Q: What does r2SCAN meta-GGA give for a nanosheet of FeS (uniaxial strain of +1.5% in the sheet plane, transverse to the shortest primitive vector)?
A: The work function Φ is 4.91 eV.